single Cl-for-O substitution in an amorphous oxide with cation composition In:Ga:Zn = 10:1:1, O site, originally CN = 3 with r(O–In) = 2.01, 2.12, 2.14 Å; HSE06 (relaxed in HSE06) (remark: a learned potential made the glass; not checked against measurements; one site in one model); O vacancy filling energy relative to ½Cl2 (q = 0 empty, q = +1 filled, EF at the CBM, negative if exothermic): -1.36 eV; O vacancy filling energy relative to ½Cl2 (q = +2 empty, q = +1 filled, EF at the CBM, negative if exothermic): -1.71 eV
substitutional Cl on the O site in amorphous Ga-Zn-O (Ga:Zn = 1:5), 4-fold O site, pre-defect Zn–O distances 1.82/2.05/2.12/2.18 Å; HISS (remark: a learned potential made the glass; not checked against measurements; one site in one model); O vacancy filling energy relative to ½Cl2 (q = 0 empty, q = +1 filled, EF at the CBM, negative if exothermic): -2.00 eV; O vacancy filling energy relative to ½Cl2 (q = +2 empty, q = +1 filled, EF at the CBM, negative if exothermic): -3.02 eV
single N-for-O substitution in an amorphous oxide with cation composition In:Ga:Zn = 1:1:4, site: O, original bond lengths: O–Zn 1.97 and 1.97 Å, O–In 2.08 and 2.48 Å; HSE06 hybrid DFT (remark: a learned potential made the glass; not checked against measurements, and a related check on crystals missed; one site in one model); O vacancy filling energy relative to ½N2 (q = 0 empty, q = -1 filled, EF at the CBM, negative if exothermic): 1.05 eV; O vacancy filling energy relative to ½N2 (q = +2 empty, q = -1 filled, EF at the CBM, negative if exothermic): 0.72 eV
single F-for-O substitution in an amorphous oxide with cation composition In:Ga:Zn = 2:1:1, 4-fold O site, pre-defect In–O distances 2.10/2.17/2.19/2.38 Å; HSE06 hybrid DFT (remark: a learned potential made the glass; not checked against measurements; one site in one model); O vacancy filling energy relative to ½F2 (q = 0 empty, q = +1 filled, EF at the CBM, negative if exothermic): -4.25 eV; O vacancy filling energy relative to ½F2 (q = +2 empty, q = +1 filled, EF at the CBM, negative if exothermic): -4.96 eV
single Cl-for-O substitution in an amorphous oxide with cation composition In:Ga:Zn = 3:1:1, site: O, original neighbors: Zn 1.96 Å, Zn 2.06 Å, In 2.08 Å, Zn 2.14 Å; HSE06 (relaxed in HSE06) (remark: a learned potential made the glass; not checked against measurements; one site in one model); O vacancy filling energy relative to ½Cl2 (q = 0 empty, q = +1 filled, EF at the CBM, negative if exothermic): -1.90 eV; O vacancy filling energy relative to ½Cl2 (q = +2 empty, q = +1 filled, EF at the CBM, negative if exothermic): -1.89 eV
substitutional F on the O site in amorphous Ga-Zn-O (Ga:Zn = 1:2), O site with d(O–Ga) = 1.92 Å and d(O–Zn) = 1.96, 1.99, 2.09 Å in the defect-free cell; r2SCAN meta-GGA (remark: a learned potential made the glass; not checked against measurements; one site in one model; includes a lasting rearrangement of the glass); O vacancy filling energy relative to ½F2 (q = 0 empty, q = +1 filled, EF at the CBM, negative if exothermic): -3.91 eV; O vacancy filling energy relative to ½F2 (q = +2 empty, q = +1 filled, EF at the CBM, negative if exothermic): -4.18 eV
N on O's site in amorphous In-Zn oxide (In:Zn = 1:2), mean over sites; HSE06 (relaxed in HSE06) (remark: a learned potential made the glass; not checked against measurements, and a related check on crystals missed); O vacancy filling energy relative to ½N2 (q = 0 empty, q = -1 filled, EF at the CBM, negative if exothermic): 1.07 eV; O vacancy filling energy relative to ½N2 (q = +2 empty, q = -1 filled, EF at the CBM, negative if exothermic): 1.19 eV
single N-for-O substitution in an amorphous oxide with cation composition In:Ga:Zn = 1:2:1, site: O, original neighbors: Ga 1.95 Å, Ga 1.98 Å, Zn 2.03 Å, In 2.16 Å; r2SCAN meta-GGA (remark: a learned potential made the glass; not checked against measurements, and a related check on crystals missed; one site in one model); O vacancy filling energy relative to ½N2 (q = 0 empty, q = -1 filled, EF at the CBM, negative if exothermic): -0.05 eV; O vacancy filling energy relative to ½N2 (q = +2 empty, q = -1 filled, EF at the CBM, negative if exothermic): -0.01 eV
single Cl-for-O substitution in an amorphous oxide with cation composition In:Ga:Zn = 5:1:6, site-averaged; HSE06 hybrid DFT (remark: a learned potential made the glass; not checked against measurements); O vacancy filling energy relative to ½Cl2 (q = 0 empty, q = +1 filled, EF at the CBM, negative if exothermic): -1.71 eV; O vacancy filling energy relative to ½Cl2 (q = +2 empty, q = +1 filled, EF at the CBM, negative if exothermic): -1.48 eV
substitutional N on the O site in amorphous In-Ga-O (In:Ga = 1:1), O site, original bond lengths 1.83 Å (Ga), 2.09 Å (In), 2.10 Å (In); HSE06 hybrid DFT (remark: a learned potential made the glass; not checked against measurements, and a related check on crystals missed; one site in one model); O vacancy filling energy relative to ½N2 (q = 0 empty, q = -1 filled, EF at the CBM, negative if exothermic): 0.32 eV; O vacancy filling energy relative to ½N2 (q = +2 empty, q = -1 filled, EF at the CBM, negative if exothermic): 0.95 eV
N on O's site in amorphous InGaZnO4 of low density (4.75 g/cm³), mean over sites; HISS (remark: a learned potential made the glass; not checked against measurements, and a related check on crystals missed; the sites that gave a value needn't be typical); O vacancy filling energy relative to ½N2 (q = +2 empty, q = -1 filled, EF at the CBM, negative if exothermic): -1.46 eV
single N-for-O substitution in an amorphous oxide with cation composition In:Ga:Zn = 2:3:1, site: O, original bond lengths: O–Ga 1.95 and 2.12 Å, O–In 2.13 and 2.30 Å; DD-PBE0 (remark: a learned potential made the glass; not checked against measurements, and a related check on crystals missed; one site in one model); O vacancy filling energy relative to ½N2 (q = 0 empty, q = -1 filled, EF at the CBM, negative if exothermic): -0.80 eV; O vacancy filling energy relative to ½N2 (q = +2 empty, q = -1 filled, EF at the CBM, negative if exothermic): -1.99 eV
single Cl-for-O substitution in an amorphous oxide with cation composition In:Ga:Zn = 4:2:3, O site with d(O–Zn) = 2.08 Å and d(O–In) = 2.11, 2.18, 2.21 Å in the defect-free cell; HSE06 (relaxed in HSE06) (remark: a learned potential made the glass; not checked against measurements; one site in one model); O vacancy filling energy relative to ½Cl2 (q = 0 empty, q = +1 filled, EF at the CBM, negative if exothermic): -1.24 eV; O vacancy filling energy relative to ½Cl2 (q = +2 empty, q = +1 filled, EF at the CBM, negative if exothermic): -1.16 eV
single N-for-O substitution in an amorphous oxide with cation composition In:Ga:Zn = 1:4:1, site-averaged; r2SCAN meta-GGA (remark: a learned potential made the glass; not checked against measurements, and a related check on crystals missed); O vacancy filling energy relative to ½N2 (q = 0 empty, q = -1 filled, EF at the CBM, negative if exothermic): -0.11 eV; O vacancy filling energy relative to ½N2 (q = +2 empty, q = -1 filled, EF at the CBM, negative if exothermic): -0.27 eV
substitutional Cl on the O site in amorphous In-Zn-O (In:Zn = 2:1), 4-fold O site, pre-defect In–O distances 2.07/2.15/2.23/2.52 Å; r2SCAN meta-GGA (remark: a learned potential made the glass; not checked against measurements; one site in one model; includes a lasting rearrangement of the glass); O vacancy filling energy relative to ½Cl2 (q = 0 empty, q = +1 filled, EF at the CBM, negative if exothermic): -2.32 eV; O vacancy filling energy relative to ½Cl2 (q = +2 empty, q = +1 filled, EF at the CBM, negative if exothermic): -2.23 eV
substitutional N on the O site in amorphous In-Ga-O (In:Ga = 1:5), O site, originally CN = 3 with r(O–Ga) = 1.85, 1.90, 1.91 Å; HISS (remark: a learned potential made the glass; not checked against measurements, and a related check on crystals missed; one site in one model); O vacancy filling energy relative to ½N2 (q = 0 empty, q = -1 filled, EF at the CBM, negative if exothermic): -2.61 eV; O vacancy filling energy relative to ½N2 (q = +2 empty, q = -1 filled, EF at the CBM, negative if exothermic): -3.96 eV
substitutional Cl on the O site in amorphous In-Zn-O (In:Zn = 1:3), 4-fold O site, pre-defect Zn–O distances 1.92/1.96/1.99/2.02 Å; HISS (remark: a learned potential made the glass; not checked against measurements; one site in one model; includes a lasting rearrangement of the glass); O vacancy filling energy relative to ½Cl2 (q = 0 empty, q = +1 filled, EF at the CBM, negative if exothermic): -3.08 eV; O vacancy filling energy relative to ½Cl2 (q = +2 empty, q = +1 filled, EF at the CBM, negative if exothermic): -3.04 eV
substitutional F on the O site in amorphous In-Zn-O (In:Zn = 1:5), 4-fold O site, pre-defect Zn–O distances 1.95/1.96/1.96/2.01 Å; HISS (remark: a learned potential made the glass; not checked against measurements; one site in one model); O vacancy filling energy relative to ½F2 (q = 0 empty, q = +1 filled, EF at the CBM, negative if exothermic): -4.67 eV; O vacancy filling energy relative to ½F2 (q = +2 empty, q = +1 filled, EF at the CBM, negative if exothermic): -4.45 eV
single N-for-O substitution in an amorphous oxide with cation composition In:Ga:Zn = 3:2:1, O site with d(O–Ga) = 1.97 Å and d(O–In) = 2.12, 2.19, 2.22 Å in the defect-free cell; HSE06 (relaxed in HSE06) (remark: a learned potential made the glass; not checked against measurements, and a related check on crystals missed; one site in one model); O vacancy filling energy relative to ½N2 (q = 0 empty, q = -1 filled, EF at the CBM, negative if exothermic): 0.40 eV; O vacancy filling energy relative to ½N2 (q = +2 empty, q = -1 filled, EF at the CBM, negative if exothermic): 0.45 eV
single N-for-O substitution in an amorphous oxide with cation composition In:Ga:Zn = 1:3:2, O site with d(O–Ga) = 1.89 Å and d(O–Zn) = 1.99, 1.99, 2.00 Å in the defect-free cell; HISS (remark: a learned potential made the glass; not checked against measurements, and a related check on crystals missed; one site in one model); O vacancy filling energy relative to ½N2 (q = 0 empty, q = -1 filled, EF at the CBM, negative if exothermic): -0.54 eV; O vacancy filling energy relative to ½N2 (q = +2 empty, q = -1 filled, EF at the CBM, negative if exothermic): -0.99 eV
single F-for-O substitution in amorphous-phase In2O3, 4-fold O site, pre-defect In–O distances 2.12/2.15/2.17/2.47 Å; HISS (remark: a learned potential made the glass; not checked against measurements; one site in one model); O vacancy filling energy relative to ½F2 (q = 0 empty, q = +1 filled, EF at the CBM, negative if exothermic): -4.86 eV; O vacancy filling energy relative to ½F2 (q = +2 empty, q = +1 filled, EF at the CBM, negative if exothermic): -4.68 eV
F on O's site in amorphous In-Ga oxide (In:Ga = 2:1), at an O site originally bonded to In at 2.12 Å, In at 2.15 Å, In at 2.24 Å, In at 2.26 Å; HSE06 (relaxed in HSE06) (remark: a learned potential made the glass; not checked against measurements; one site in one model); O vacancy filling energy relative to ½F2 (q = 0 empty, q = +1 filled, EF at the CBM, negative if exothermic): -4.62 eV; O vacancy filling energy relative to ½F2 (q = +2 empty, q = +1 filled, EF at the CBM, negative if exothermic): -4.55 eV
single N-for-O substitution in an amorphous oxide with cation composition In:Ga:Zn = 5:1:3, O site with d(O–Ga) = 1.88 Å and d(O–In) = 2.16, 2.18, 2.23 Å in the defect-free cell; DD-PBE0 (remark: a learned potential made the glass; not checked against measurements, and a related check on crystals missed; one site in one model); O vacancy filling energy relative to ½N2 (q = 0 empty, q = -1 filled, EF at the CBM, negative if exothermic): 0.95 eV; O vacancy filling energy relative to ½N2 (q = +2 empty, q = -1 filled, EF at the CBM, negative if exothermic): 1.16 eV
substitutional Cl on the O site in amorphous In-Zn-O (In:Zn = 5:1), O site, originally CN = 3 with r(O–In) = 2.04, 2.07, 2.11 Å; HISS (remark: a learned potential made the glass; not checked against measurements; one site in one model); O vacancy filling energy relative to ½Cl2 (q = 0 empty, q = +1 filled, EF at the CBM, negative if exothermic): -2.00 eV; O vacancy filling energy relative to ½Cl2 (q = +2 empty, q = +1 filled, EF at the CBM, negative if exothermic): -2.45 eV